Simulation summary

Crystal, Symmetry, Method, Remark, Result
half-Heusler LiCaP, F-43m, r2SCANh, -, energy above the lowest-energy combination of other phases 92 meV/atom
CsZnSb₂, P4/nmm, DFT-PBE, -, formation energy from the elements -0.26 eV/atom
CaThBr₆, Pmma, r2SCAN+rVV10, -, magnetization M 0.00 μB per atom
titanium nitride bromide (TiNBr), Pca2₁, DFT-HSE06, -, computed electronic band gap 2.77 eV
GdCrNiB6, Imm2, DFT-r2SCAN, -, G 153 GPa; Young's modulus E 371 GPa
LiMgAs, R-3m, r2SCAN+rVV10, -, formation energy from the elements -0.87 eV/atom
Cs₃ZnH₅, I4/mcm, DFT-r2SCAN, -, atomic volume 23.1 Å3/atom
Li₅Cu₉Al₂Si₄, P-4m2, DFT-r2SCAN, -, magnetization M 0.00 μB per atom
Ho₄OsBr₄, C2/c, DFT-PBE, 4f moments left out, magnetization M 0.00 μB per atom
CaBe2Ge2-type SrPd₂Sb₂, -, r2SCAN+rVV10, -, formation energy from the elements -0.83 eV/atom
LiMg₂AuF₈, P1, DFT-r2SCAN, -, formation energy from the elements -2.79 eV/atom
CsTaI₆, C2/c, r2SCAN+rVV10, -, magnetization M 0.00 μB per atom